Computed values

Compound, Symmetry, System, Theory, Remark, Result
monoclinic Sc8FeCu2, C2/m, "(110)-oriented surface, thickness t = 4.5 Å", hybrid DFT (HSE06), -, electronic DOS in a window of about ±0.2 eV centered on the Fermi energy 0.800 states/eV per atom
orthorhombic RbNaCuAs, Ama2, -, PET-OMat-S (machine-learned potential), -, mean atomic volume 27 Å3/atom
orthorhombic Nb3GaC, Cmcm, -, PET-OMat-S (machine-learned potential), -, mean atomic volume 15 Å3/atom
tetragonal Fe3B2, P4/mbm, "(101)-oriented surface, thickness t = 3.8 Å", DFT (PBEsol), -, average nearest-neighbor distance 1.953 Å; film thickness measured between the outermost atomic centers 3.020 Å; minimum atomic pair distance r_min 1.749 Å
cubic VMo3, Fm-3m, "Nb on the vanadium site, 1/8 substitution", DFT (r2SCAN), -, lattice parameter along the a axis 6.234 Å; average nearest-neighbor distance at the 8-coordinate dopant site 2.729 Å; relative change in volume per atom 1.014 %
trigonal La2RhPtP2, P3m1, "neutral antisite Rh on the P sublattice (next to 3 Rh), 54-atom supercell", DFT (r2SCAN), -, average outward breathing displacement of the defect's nearest neighbours 0.103 Å; maximum host-atom displacement Δr_max 0.103 Å
Pd3Au2In2, R-3m, "neutral In vacancy, 28-atom cell", r2SCAN+SOC, -, electronic DOS in a window of about ±0.4 eV centered on the Fermi energy 0.377 states/eV per atom
Ge2TeSe, P2/m, -, rVV10, -, alloy formation enthalpy from the R-3m parent compounds GeTe and GeSe 6.966 meV atom⁻¹
monoclinic CdSnZnO3, P21/m, "neutral antisite Cd on the Sn sublattice, 24-atom supercell", optB88-vdW, -, theoretical max. energy gap near EF 0.601 eV; theoretical occupied-unoccupied gap 0.601 eV
tetragonal LaRuIrAs2, I-4m2, -, MACE-MPA-0 (machine-learned potential), -, mean atomic volume 19 Å3/atom
tetragonal Nb8Ru, I4/mmm, -, DFT (r2SCAN), -, mass per unit volume 8.967 g/cm³; average nearest-neighbor distance 2.795 Å; lattice parameter along the a axis 9.783 Å; lattice constant c 3.267 Å; mean interatomic distance between niobium and its 8 nearest neighbouring atoms 2.832 Å
ZnSnSbBi, R3m, "(11-20) surface, 4.5 Å film", r2SCAN+SOC, doubtful: it includes the strain energy of another functional's geometry, surface energy σ 0.4 J m-2